| crystal | system | method | remark | shortest edge of the pseudocubic cell [Å] | middle edge of the pseudocubic cell [Å] | longest edge of the pseudocubic cell [Å] |
|---|---|---|---|---|---|---|
| ZrO2 with the monoclinic P21/c structure and 25% cationic substitution by Sn | zero pressure, one Zr24Sn8O64 SQS | r²SCAN | not checked against measurements | 5.123 | 5.161 | 5.424 |
| tetragonal (P42/nmc) phase of HfO2 doped with Yb on 18.8% of cation sites, with 4.69% of the O sites vacant for charge compensation | zero pressure, one Hf26Yb6O61 SQS | GGA-PBEsol | not checked against measurements; the tetragonal cell is distorted, and is tetragonal only on average; nearer to cubic than to tetragonal | 5.098 | 5.101 | 5.101 |
| tetragonal (P42/nmc) HfO2 with La on 18.8% of the cation sites and compensating vacancies on 4.69% of the O sites | stress-free, one quasi-random Hf26La6O61 cell | GGA-PBEsol | not checked against measurements; the tetragonal cell is distorted, and is tetragonal only on average | 5.157 | 5.173 | 5.217 |
| antipolar orthorhombic (Pbca) Hf0.5Zr0.5O2 doped with 6.25 cat.% La, charge-compensated by oxygen vacancies on 1.56% of the O sites | in-plane lattice fixed to the polar phase's (001) plane at -1% biaxial strain, most stable orientation of this phase, one Hf15Zr15La2O63 special quasirandom structure | r²SCAN | not checked against measurements | 5.027 | 5.147 | 5.245 |
| tetragonal (P42/nmc) ZrO2 with Al on 3.12% of the cation sites, Gd on 3.12% of the cation sites and compensating vacancies on 1.56% of the O sites | stress-free, one quasi-random Zr30AlGdO63 cell | HSE | not checked against measurements | 5.081 | 5.081 | 5.198 |
| ZrO2:Ca (3.12 cat%) in the monoclinic P21/c phase with compensating V_O on 1.56% of sites | in-plane lattice fixed to the polar phase's (001) plane at -2% biaxial strain, most stable orientation of this phase, one Zr31CaO63 special quasirandom structure | GGA-PBEsol | not checked against measurements | 4.953 | 5.154 | 5.383 |
| P42/nmc tetragonal Hf0.5Zr0.5O2 containing 6.25% silicon on the metal sites | in-plane lattice fixed to the polar phase's (111) plane at -2% biaxial strain, most stable orientation of this phase, one Hf15Zr15Si2O64 special quasirandom structure | DFT-LDA | not checked against measurements; the tetragonal cell is distorted, and is tetragonal only on average | 5.004 | 5.035 | 5.143 |
| antipolar orthorhombic (Pbca) ZrO2 with Gd on 6.25% of the cation sites and compensating vacancies on 1.56% of the O sites | clamped to the polar phase's (111) plane at +3% biaxial strain, in its own lowest orientation, one quasi-random Zr30Gd2O63 cell | r²SCAN | not checked against measurements | 5.165 | 5.167 | 5.339 |